Calculated properties

compound & space group & system & method & result \\
\hline
interstitial C at the Σ5 (310)[001] symmetric tilt grain boundary in CsCl-type NiAl & - & 3.86 solute atoms per nm² & r2SCAN & nearest-neighbor C-Ni distance (shortest) 2.06 Å; nearest-neighbor C-Al distance (shortest) 2.24 Å; normal expansion relative to the clean grain boundary 0.08 Å \\
dinickel silicide & No. 62 & one C atom captured by the Si monovacancy, C adjacent to 6 Ni & r2SCAN & shortest C-Ni interatomic distance 1.93 Å; C offset from the closest perfect-lattice Si position (a vacancy) 0.34 Å \\
nickel & No. 225 & C hopping between interstitial positions, FM, at the highest saddle point for 3D diffusion, C coordinated by 4 Ni & RPBE & shortest C-Ni interatomic distance 1.75 Å; shortest distance from C to any Ni site of the undistorted host lattice 1.54 Å; C jump distance 2.51 Å \\